crystal & case & method & remark & thickness-mode electromechanical coupling coefficient kt² [%] \\
\hline
wurtzite GaN with Ge on 12.5% of the cation sites and compensating vacancies on 4.17% of the cation sites & stress-free, one quasi-random Ga40Ge6N48 cell & HSE & not checked against measurements & 1.8 \\
wurtzite-type AlN with boron substituted on 8.33% of the cation sites & (0001) film at 0% biaxial strain, one quasi-random Al44B4N48 cell & DFT-LDA & the same calculation in r2SCAN+rVV10 missed its lab check & 6.9 \\